Rh2Ni in P-3m1 / MACE-MPA-0 (machine-learned potential) / lowest optical phonon at the zone centre (negative if imaginary): 102.3 cm⁻¹
SnSi4C5 in P3m1 / PET-OMAD-S (machine-learned potential) / lowest optical phonon at the zone centre (negative if imaginary): 95.05 cm⁻¹
ordered In0.5Ga0.5P in P3m1, #156 / GFN1-xTB (tight binding) / lowest optical phonon at the zone centre (negative if imaginary): 54.09 cm⁻¹
IrNi3Ge4 in P21/m / MACE-MPA-0 (machine-learned potential) / lowest optical phonon at the zone centre (negative if imaginary): 67.36 cm⁻¹
Hf3Ge3N8 in R3, #146 / PET-OMAD-S (machine-learned potential) / lowest optical phonon at the zone centre (negative if imaginary): 58.77 cm⁻¹
SbNbO4 in Cmmm, #65, at 4 GPa / DFT-LDA / lowest optical phonon at the zone centre (negative if imaginary): -192.3 cm⁻¹
ScMg2PO2 in I4/mmm, #139 / SevenNet-0 (machine-learned potential) / lowest optical phonon at the zone centre (negative if imaginary): -40.28 cm⁻¹
HfSSe in P3m1, #156, -3% uniaxial strain along [0001] / rev-vdW-DF2 / lowest optical phonon at the zone centre (negative if imaginary): 104.3 cm⁻¹